Calculated properties

Within strained cells' stresses (r2SCAN), Ag2MgGeTe4 [I-42m] (temperature: 900, bands: hse06, carriers: holes, doping: 19) is found to have a P-wave modulus M as provided to AMSET of 61 GPa.